DFT results

DFT-r2SCAN gives a dilute Mo dopant in Ti6CN2 (space group P42/mnm, no. 136) a ΔH_sol(Mo on Ti site) of 0.91 eV, a Ti-site substitutional solution enthalpy of Mo at solute saturation of 1.09 eV and a volume change per Mo atom substituting for Ti of -0.9 Å³.